r2SCAN predicts that K2ZnSnF6 (R-3) has a minimum Zn–F interatomic distance of 2.04 angstrom, a minimum Sn–F interatomic distance of 2.36 angstrom and a minimum K–F interatomic distance of 2.68 angstrom.
r2SCAN predicts that PdCuAsSe2 (Cmc21) has a minimum Cu–Se interatomic distance of 2.35 angstrom, a minimum As–Se interatomic distance of 2.42 angstrom and a minimum Pd–As interatomic distance of 2.51 angstrom.